DFT results

MoYB₃ in P2₁/m, #11 by r2SCAN => shear elastic modulus 162 GPa, Young's modulus (Y) 385 GPa
Pd₃La₇ (10-10) in P6₃mc, #186 by r2SCAN => E_surf 0.85 J m⁻²
Ti₃Sc₄O₁₂ in P-1, #2 by HSEsol => ΔEf -3.58 eV per atom
Zr4BN3 in Pm-3m, dilute Sr solute by r2SCAN => Sr solution enthalpy 1.74 eV, solution energy of Sr at the solubility limit 1.74 eV, ΔV per Sr atom 9.4 Å3
Mg₃N₂ in Pmma, #51 by r2SCAN+rVV10 => volume 12.3 Å3/atom
Ga₅Y₃O₁₂ in Ia-3d, #230 by the study of doping limits (r2SCAN, against HSE06's band edges) => Fermi-level limit for hole doping, measured upward from the top of the valence band 1.01 eV, n-type pinning energy below the CBM 0.06 eV
ScHfSn in P4/nmm by LDA => theoretical density 8.66 g cm⁻³, decomposition energy (negative if stable) 12 meV per atom, DOS at EF 0.72 per eV per atom
Zr6Cu16Al7 in Fm-3m by r2SCAN => theoretical density 6.98 g cm⁻³, decomposition energy (negative if stable) -38 meV per atom, cohesive energy 4.58 eV per atom, DOS at EF 0.39 per eV per atom